With PET-OMat-S (machine-learned potential), we obtain for rock-salt gallium telluride (space group Fm3̄m) (+1% [110] uniaxial strain) an energy relative to the unstrained cell of 0.216 meV/atom and a uniaxial stress, positive in tension of 0.287 GPa. With PBEsol, we obtain for orthorhombic CaLa₃Se₄ (space group Cmmm) a lattice constant a of 8.485 Å, a lattice constant b of 11.96 Å, a lattice constant c of 4.220 Å, a density of 5.991 g/cm³ and a mean distance to the nearest neighbour of 2.963 Å.